Computed values

Formula & Space group & System & Functional & Result & lab value \\
\hline
NaAsTe$_{2}$ & R$\bar{3}$m & - & r²SCAN & gravimetric O$_{2}$ uptake in the first step 2.0 % & - \\
Co$_{2}$AsO$_{6}$ & C2/m & element: Li & r2SCAN+U & average Li intercalation voltage 4.76 V; specific capacity Q at full Li insertion 91 mAh/g & - \\
BaMnBiSb & I4/mmm & - & r²SCAN & decomposition energy (negative if stable) -16 meV per atom; DOS at the Fermi level 0.12 per eV per atom & - \\
Li$_{4}$In & R$\bar{3}$m & - & r²SCAN & calculated electronic band gap 0.00 eV & - \\
CsCl-type TlBr & - & - & PBE & formation energy -0.84 eV per atom & formation enthalpy -173.2 kJ/mol (298.15 K) \\
Ca$_{2}$GdSiBr$_{3}$ & P4/mmm & - & r²SCAN & mass per unit volume 4.06 g/cc; cohesive energy 4.03 eV per atom; DOS at the Fermi level 0.032 per eV per atom & - \\
CoRhGe & Cmcm & - & r²SCAN & net spin moment 0.00 μB per atom & - \\
Gd$_{2}$MgSi$_{2}$ & P4/mbm & - & r²SCAN & net spin moment 0.00 μB per atom & - \\